Computed values

| crystal | case | method | remark | classical capture barrier from the configuration-coordinate curves (hole capture at charge 0) [eV] | Marcus capture barrier (hole capture at charge 0) [eV] |
|---|---|---|---|---|---|
| m-hafnia | carbon substituting for oxygen (CO), 4-fold Hf-coordinated O site, mean distance 2.20 Å, total magnetic moment 1 μB for q = +1 and 0 μB for q = 0, metastable configuration for q = +1 | HSE06 | one charge is never the lowest (negative U); the host also self-traps holes; such barriers missed their lab check, and real ones can be far lower | 0.61 | 0.56 |